Pt(111) (clean surface), surface Pt atom (bonded to 9 Pt, and to O of the adsorbate; level with the adsorbate-free surface's top heavy atom) beside intact adsorbed iPrOH, coverage = 0.94/nm2 | r2SCAN on r2SCAN+rVV10 geometries | net Bader charge of the platinum atom in the ground state: 0.11 e | final-state Bader charge of Pt, including the core-hole charge: 0.13 e
Ta2C (space group P-3m1), interstitial Pt (Pt_i) diffusion | r²SCAN | Bader atomic charge of platinum in the transition-state configuration: -1.94 e | m_Pt at the TS: 0 Bohr magnetons | relaxation volume at the saddle point: 24.6 Å³ | shortest Pt–Ta separation in the transition-state geometry: 2.36 Å
added Pt atom in a-Ta4N, largest-void insertion with ionic relaxation, mean of the per-site values | r²SCAN (remark: a learned potential made the glass) | Q_B(Pt) at the TS of the lowest-E_a hop: -1.68 e | V_Bader(Pt) at the lowest-barrier saddle point: 22.6 Å³ | Pt magmom at the transition state of the easiest hop: 0 Bohr magnetons | distance from Pt to its nearest atom at the easiest hop's saddle: 2.48 Å
TiTaN2 (space group I41/amd), Pt on N's site, an ordered alloy | r²SCAN | q_Bader(Pt): -1.37 e | μ(Pt): 0 Bohr magnetons | relaxation volume: 16.3 Å³ | shortest Pt-Ti interatomic distance: 2.35 Å | shortest Pt-Ta interatomic distance: 2.45 Å | shortest Pt-N interatomic distance: 2.95 Å